Formula & Symmetry & Method & Mean Sc-site bond distance (CN = 12) [Å] \\
\hline
ZrScAg8 & C2/m & PBEsol & 2.936 \\
Sc2Pd3Au4 & C2/m & r2SCAN & 2.880 \\